We ran DFT (r2SCAN) on platinum at the indium position in bixbyite In2O3 (space group Ia-3, #206) (S6 In site, +2 charge, spin-polarized with 1 unpaired electron(s)) and found that its distance from Pt to O (the 2 nearest O) is 2.00 Å, its distance from Pt to O (the 3rd to 4th nearest O) is 2.02 Å and its distance from Pt to O (the 5th to 6th nearest O) is 2.04 Å.